DFT results

the aqueous cleavage of the Zn-O bond of Zn(OH)(H2O)2-OGa(OH)2(H2O) (a cluster model of an oxide of In, Ga, Zn or Sn, such as IGZO or ITO) by HCl, 3 further explicit waters, etchant at 1 mol/L, its parts already together, a path on which the metal first binds the new group
functional: B3LYP-D4/C-PCM
remark: this method missed its lab check; the metal has fewer neighbors than in many solids, so may react far more easily than its film; the metal may hold too few waters; ωB97M-V's barriers on metals are below measured ones; forms with a further bridge, which can be much lower, were left out
ΔG at 25 °C from the lower to the upper of the two points defining the ωB97M-V barrier: 33.5 kJ/mol

the aqueous cleavage of the Si-O bond of Si(OH)2-O in the ring Si(OH)2O(Si(OH)2O) (a cluster model of strained SiO2) by water, 3 further explicit waters, in pure water, associative path
functional: B3LYP-D4/C-PCM
remark: this method missed its lab check
ΔG at 25 °C from the lower to the upper of the two points defining the ωB97M-V barrier: 19.8 kJ/mol

Si–C bond-breaking reaction of Si(OH)3-CH2SiH3 (a cluster modeling SiC or SiCO) with HF2⁻ in water, 4 further explicit waters, etchant at 1 mol/L, associative path
functional: B3LYP-D4/C-PCM
remark: this method missed its lab check
ΔG at 25 °C from the lower to the upper of the two points defining the ωB97M-V barrier: 158.8 kJ/mol

the aqueous cleavage of the Si-Cl bond of Si(OSiH3)3-Cl (a cluster model of SiO2 with leftover Cl) by OH⁻, 3 further explicit waters, etchant at 1 mol/L, direct path with no adduct
functional: B3LYP-D4/C-PCM
remark: this method missed its lab check
ΔG at 25 °C from the lower to the upper of the two points defining the ωB97M-V barrier: 58.4 kJ/mol

aqueous cleavage of the Si-F bond of Si(OSiH3)3-F (a cluster model of fluorinated SiO2) by NH3, 3 further explicit waters, etchant at 1 mol/L, associative path
functional: B3LYP-D4/C-PCM
remark: this method missed its lab check
ΔG at 25 °C from the lower to the upper of the two points defining the ωB97M-V barrier: 90.5 kJ/mol

HF-induced splitting of In(OH)F(H2O)-OIn(OH)2(H2O) (In2O3 model cluster) at its In–O bond with H3O⁺ as co-reactant under aqueous conditions, 3 further explicit waters, etchant at 1 mol/L, its parts already together, a path on which the metal first binds the new group
functional: B3LYP-D4/C-PCM
remark: this method missed its lab check; the metal has fewer neighbors than in many solids, so may react far more easily than its film; the metal may hold too few waters; ωB97M-V's barriers on metals are below measured ones; forms with a further bridge, which can be much lower, were left out
ΔG at 25 °C from the lower to the upper of the two points defining the ωB97M-V barrier: 39.1 kJ/mol

the aqueous cleavage of the Si-H bond of SiH2(GeH3)-H (a cluster model of SiGe) by HF, 3 further explicit waters, etchant at 1 mol/L, associative path
functional: B3LYP-D4/C-PCM
remark: this method missed its lab check
ΔG at 25 °C from the lower to the upper of the two points defining the ωB97M-V barrier: 96.1 kJ/mol

aqueous-phase scission of the silicon–oxygen bond in Si(OH)F2-OSiH3 (a molecular model for SiO2) by the H2F3⁻ ion, 3 further explicit waters, etchant at 1 mol/L, associative path
functional: B3LYP-D4/C-PCM
remark: this method missed its lab check
ΔG at 25 °C from the lower to the upper of the two points defining the ωB97M-V barrier: 21.5 kJ/mol